Calculated properties

Q: What does r2SCAN+rVV10 with HSE06 band edges give for the Fm-3m Au(100)/I-42m Cu<sub>2</sub>CdGeSe<sub>4</sub>(001) contact (remark: this method failed a lab check: a barrier's change between two metals on one substrate)?
A: The Schottky barrier to the conduction band is 0.0966 eV and the Schottky barrier to the valence band is 0.731 eV.

Task: estimate the r2SCAN+rVV10 with HSE06 band edges result for the Fm-3m Ag(100)/I-4 ZnAl<sub>2</sub>Te<sub>4</sub>(100) contact, fit 2 (remark: this method failed a lab check: a barrier's change between two metals on one substrate).
Answer: Schottky barrier to the conduction band 1.39 eV and Schottky barrier to the valence band 0.802 eV

Q: What does r2SCAN+rVV10 with HSE06 band edges give for Fm-3m Pt(110) on Cmc21 Sr2Nb2O7(010) (remark: this method failed a lab check: a barrier's change between two metals on one substrate)?
A: The Schottky barrier to the conduction band is 0.233 eV and the Schottky barrier to the valence band is 3.82 eV.

Task: estimate the r2SCAN+rVV10 with HSE06 band edges result for Rh(001) on AlF3(11−20) (rhombohedral trifluoride structure).
Answer: Schottky barrier to the conduction band 3.34 eV

Q: What does r2SCAN+rVV10 with HSE06 band edges give for a TiAl(101) coating on Sc<sub>2</sub>O<sub>3</sub>(110)?
A: The Schottky barrier to the conduction band is 1.17 eV.

Q: What does r2SCAN+rVV10 with HSE06 band edges give for the P6<sub>3</sub>/mmc Zn(0001)/Fm-3m SrO(100) contact (remark: this method failed a lab check: a barrier's change between two metals on one substrate)?
A: The Schottky barrier to the conduction band is 2.20 eV and the Schottky barrier to the valence band is 2.57 eV.

Task: estimate the r2SCAN+rVV10 with HSE06 band edges result for the P4/mmm TiAlN<sub>2</sub>(001) [rock salt (100)]/Pca2<sub>1</sub> ZrO<sub>2</sub>(110) contact (remark: this method failed a lab check: a barrier's change between two metals on one substrate).
Answer: Schottky barrier to the conduction band 1.16 eV and Schottky barrier to the valence band 4.34 eV

Task: estimate the r2SCAN+rVV10 with HSE06 band edges result for the P6<sub>3</sub>/mmc Ti<sub>2</sub>InN(0001)/P-3m1 Li<sub>2</sub>CeN<sub>2</sub>(0001) contact (remark: this method failed a lab check: a barrier's change between two metals on one substrate).
Answer: Schottky barrier to the conduction band 2.21 eV and Schottky barrier to the valence band 0.473 eV

Task: estimate the r2SCAN+rVV10 with HSE06 band edges result for the Fd-3m NdPt<sub>2</sub>(111)/R-3m Ba<sub>3</sub>Nb<sub>2</sub>O<sub>8</sub>(0001) contact (remark: this method failed a lab check: a barrier's change between two metals on one substrate; 4f levels left out).
Answer: Schottky barrier to the conduction band 1.39 eV and Schottky barrier to the valence band 4.80 eV

Task: estimate the r2SCAN+rVV10 with HSE06 band edges result for the P4/mmm Sr<sub>2</sub>Nb<sub>5</sub>O<sub>9</sub>(001)/P4<sub>2</sub>/nmc HgI<sub>2</sub>(001) contact (remark: this method failed a lab check: a barrier's change between two metals on one substrate).
Answer: Schottky barrier to the conduction band -0.00966 eV and Schottky barrier to the valence band 1.78 eV

Task: estimate the r2SCAN with HSE06 band edges result for the BeTe(110)/Cu interface (remark: this method failed a lab check: a barrier's change between two contacts on one III–V crystal; this method failed a lab check: a barrier's change between two nitrides or other such compounds on Si or Ge).
Answer: Schottky barrier to the conduction band 1.77 eV and Schottky barrier to the valence band 0.637 eV

Q: What does r2SCAN+rVV10 with HSE06 band edges give for the Pnma ZrGe(001)/P6<sub>3</sub>mc BeO(10-10) contact (remark: this method failed a lab check: a barrier's change between two metals on one substrate)?
A: The Schottky barrier to the conduction band is 4.35 eV and the Schottky barrier to the valence band is 5.24 eV.